DFT results

SnGe2Te6 [C2/c]
functional: PET-OMat-S (machine-learned potential)
average volume per atom: 33.7 Å^3/atom

Cd5S2Te3 [Imm2]
functional: PET-OMat-S+D3(BJ) (machine-learned potential)
average volume per atom: 30.5 Å^3/atom

Al12 Co1 Cu1 [Cmmm, orthorhombic]
functional: DFT-PBEsol
average volume per atom: 15.0 Å^3/atom

Mg2Sn2GeO8 [C2/m]
functional: MACE-MPA-0 (machine-learned potential)
average volume per atom: 12.2 Å^3/atom

MnFe2CoNi2 [P4/mmm]
functional: DFT-PBEsol
average volume per atom: 10.5 Å^3/atom

Ge2 S8 Si1 Sn1 [P2, monoclinic]
functional: MS1
average volume per atom: 25.3 Å^3/atom

Ba1 Ga1 Zn1 [P6₃/mmc, hexagonal]
functional: r2SCAN+SOC
average volume per atom: 28.7 Å^3/atom

Na4Al2Sc2Te5Se3 [Cm]
functional: DFT-r2SCAN
average volume per atom: 26.0 Å^3/atom